DFT results

| Compound | Space group | Case | experiment | Theory | Remark | Result |
|---|---|---|---|---|---|---|
| ZrO2 | P42/nmc, no. 137 | selenium substituting for oxygen | - | r2SCAN with HSE06 band edges | an unsure finite-size correction; the host's gap may be too narrow | transition level ε(6+/2+) measured from the VBM 2.37 eV; transition level ε(6+/2+) measured down from the CBM 3.34 eV |
| 3C-SiC | F-43m, no. 216 | tungsten at an interstitial site | - | r2SCAN with HSE06 band edges | a lower state may be missing; spin-orbit coupling matters here, and is left out; less sure for a partly filled d or f shell | transition level ε(2+/+) measured from the VBM 1.14 eV; transition level ε(2+/+) measured down from the CBM 1.09 eV; transition level ε(+/0) measured from the VBM 1.94 eV; transition level ε(+/0) measured down from the CBM 0.28 eV |
| Ta3N5 | Cmcm, no. 63 | tungsten at an interstitial site | - | G₀W₀@r2SCAN + r2SCAN relaxation energies | a lower state may be missing; spin-orbit coupling matters here, and is left out; less sure for a partly filled d or f shell; a charge may not be stable; not converged with the cell's size; not checked against measurements | transition level ε(3+/2+) measured from the VBM 1.29 eV |
| α-Al2O3 | R-3c | Pb on Al's site | - | DFT-HSE06 | spin-orbit coupling matters here, and is left out; a charge may not be stable; the host's gap may be too narrow; this method missed its lab check | transition level ε(+/0) measured from the VBM 4.13 eV; transition level ε(+/0) measured down from the CBM 3.98 eV; transition level ε(0/-) measured from the VBM 4.29 eV; transition level ε(0/-) measured down from the CBM 3.82 eV |
| monoclinic HfO2 | - | copper substituting for hafnium, total magnetic moment 1 μB for q = 0 and 2 μB for q = -1, metastable configuration at q = -1 | - | DFT-HSE06 | the same atoms are lower as another defect | transition level ε(0/-) measured from the VBM 1.24 eV; transition level ε(0/-) measured down from the CBM 4.48 eV |
| O interstitial in amorphous In-Zn-O (In:Zn = 1:5) | - | at a site where it relaxes in charge state 0 to a peroxide ion, with O–Zn bonds of 1.99, 2.01 and 2.30 Å on one O and 1.96 and 2.05 Å on the other | - | DFT-r2SCAN | a learned potential made the glass; not checked against measurements, and a related check on crystals missed; one site in one model; in a larger cell the conduction band may take its electrons | transition level ε(0/2-) measured from the VBM 0.64 eV |
| wurtzite BeO | P63mc, no. 186 | molybdenum at an interstitial site | - | DD-RSH-CAM | a lower state may be missing; less sure for a partly filled d or f shell; the host's gap may be too wide; this method missed its lab check | transition level ε(0/4-) measured from the VBM 9.65 eV; transition level ε(0/4-) measured down from the CBM 2.02 eV |
| interstitially incorporated Cu in amorphous ZrSiO4 | - | ensemble mean over amorphous models, lowest-energy site in each | - | PBEsol on r2SCAN geometries | not checked against measurements; a learned potential made the glass | transition level ε(2+/+) measured from the VBM 1.03 eV |
| ZnGaInO4 | P2/m, no. 10 | phosphorus substituting for oxygen, with an ordered cation distribution, O site with local environment 3 In + 1 Zn, mean neighbour distance 2.12 Å, net spin moment 0 μB when the charge is +7 and 1 μB when it is +6, in a metastable geometry when it is +6 | - | HISS | it has rearranged away from the named sites; one charge is never the lowest (negative U); an unsure charge correction; this method missed its lab check | transition level ε(7+/6+) measured from the VBM 2.36 eV; transition level ε(7+/6+) measured down from the CBM 1.69 eV |
| zinc-blende Ge0.5Si0.5 | - | barium substituting for silicon | - | G₀W₀@r2SCAN + r2SCAN relaxation energies | a charge may not be stable; not converged with the cell's size; not checked against measurements | transition level ε(-/2-) measured from the VBM 1.14 eV |
| Si-I | - | aluminum-vacancy complex, net spin moment: 2 μB for charge -1, 1 μB for charge -2 | - | DFT-r2SCAN | the spin is unsure; it has rearranged away from the named sites; this method missed its lab check | transition level ε(-/2-) measured from the VBM 0.69 eV; transition level ε(-/2-) measured down from the CBM 0.09 eV |
| bixbyite In2O3 | Ia-3, no. 206 | nickel at an interstitial site | - | DFT-HSE06 | a lower state may be missing; less sure for a partly filled d or f shell; a charge may not be stable; the carriers may be the host's own; the host's gap may be too narrow; this method missed its lab check | transition level ε(3+/2+) measured from the VBM 0.01 eV; transition level ε(3+/2+) measured down from the CBM 2.60 eV |
| alpha-quartz SiO2 | P3221 | Os on Si's site, net spin 3 μB at charge -1 and 2 μB at charge -2, in a metastable form at charge -1 | - | DD-r2SCAN | - | transition level ε(-/2-) measured from the VBM 9.37 eV; transition level ε(-/2-) measured down from the CBM 1.21 eV |
| B4C | Cm | interstitial H | - | r2SCAN with HSE06 band edges | a lower state may be missing; the host's gap may be too narrow | transition level ε(+/-) measured from the VBM 2.34 eV; transition level ε(+/-) measured down from the CBM 1.46 eV |
| beta-Si3N4 | P63/m, no. 176 | gallium substituting for silicon, lowest-energy configuration for each charge state | - | DFT-HSE06 | not checked against measurements | transition level ε(0/-) measured from the VBM 0.64 eV; shift per unit pressure of the (0/-1) defect level measured from the valence band edge, ET − EV -1 meV/GPa; pressure coefficient of EC − ε(0/-1) 15 meV/GPa |
| 2H-MoS2 | - | strontium substituting for molybdenum | - | DFT-HSE06 | a lower state may be missing; the carriers may be the host's own | transition level ε(-/2-) measured from the VBM 0.91 eV; transition level ε(-/2-) measured down from the CBM 0.54 eV |
| an extra In atom in amorphous Si2N2O | - | mean over cells' lowest sites | - | PBEsol on r2SCAN geometries | not checked against measurements; a learned potential made the glass; the guest binds to a flaw of the glass in some cells; this method may prefer other sites; inside a band | transition level ε(3+/2+) measured from the VBM -0.53 eV; transition level ε(2+/+) measured from the VBM -0.19 eV |
| diamond-cubic Ge | Fd-3m, no. 227 | oxygen on a lattice site | Ge (Fd-3m): defect level above the valence band = 0.3 eV (for O, acceptor (0/-), substitutional) | DFT-HSE06 | an unsure finite-size correction; spin-orbit coupling matters here, and is left out; a less sure level; this method missed its lab check | transition level ε(0/-) measured from the VBM 0.25 eV; transition level ε(0/-) measured down from the CBM 0.51 eV |
| O interstitial in amorphous In-Zn-O (In:Zn = 5:1) | - | peroxide dumbbell when relaxed at charge 0, O–In 2.11/2.27 Å at one end, O–Zn 2.15 Å and O–In 2.23/2.23 Å at the other | - | DFT-r2SCAN | a learned potential made the glass; not checked against measurements, and a related check on crystals missed; one site in one model | transition level ε(0/2-) measured from the VBM 0.64 eV |
| ordered In0.75Al0.25As | P-43m, no. 215 | ruthenium at an interstitial site, atomically ordered alloy | - | r2SCAN+rVV10 with HSE06 band edges | a lower state may be missing; spin-orbit coupling matters here, and is left out; less sure for a partly filled d or f shell | transition level ε(2+/+) measured from the VBM 0.38 eV; transition level ε(2+/+) measured down from the CBM 0.66 eV; transition level ε(+/0) measured from the VBM 0.68 eV; transition level ε(+/0) measured down from the CBM 0.36 eV |
| Ta_W defect in a free-standing 2H-WS2 monolayer | - | - | - | DFT-HSE06 | depends on the cell's size; such values missed their lab check | transition level ε(+/0) measured from the VBM -0.25 eV; transition level ε(+/0) measured down from the CBM 2.61 eV; absolute (+1/0) transition level (vacuum level = 0) -6.36 eV |
| hexagonal CdSe | - | nickel at an interstitial site | - | G₀W₀@r2SCAN + r2SCAN+rVV10 relaxation energies | a lower state may be missing; spin-orbit coupling matters here, and is left out; less sure for a partly filled d or f shell; a doubtful quasiparticle; not converged with the cell's size; not checked against measurements | transition level ε(+/0) measured from the VBM 2.12 eV |
| wurtzite GaN | P63mc, no. 186 | rhodium substituting for gallium | - | r2SCAN with HSE06 band edges | less sure for a partly filled d or f shell; the host's gap may be too narrow | transition level ε(2+/+) measured from the VBM 1.07 eV; transition level ε(2+/+) measured down from the CBM 2.15 eV; transition level ε(+/0) measured from the VBM 1.65 eV; transition level ε(+/0) measured down from the CBM 1.57 eV; transition level ε(0/-) measured from the VBM 2.23 eV; transition level ε(0/-) measured down from the CBM 0.98 eV |
| substitutional Ti on the Pt site in freestanding 1T-PtSe2 monolayer | - | - | - | dielectric-dependent range-separated hybrid r2SCAN | such values missed their lab check | transition level ε(+/0) measured from the VBM 0.26 eV; transition level ε(+/0) measured down from the CBM 2.21 eV; absolute (+1/0) transition level (vacuum level = 0) -6.18 eV; transition level ε(0/-) measured from the VBM 2.15 eV; transition level ε(0/-) measured down from the CBM 0.33 eV; absolute (0/-1) transition level (vacuum level = 0) -4.29 eV |